Computed values

We ran DFT (r2SCAN) on BeGeN₂ in I-42d, No. 122 and found that its mean atomic volume is 9.2 Å³/atom.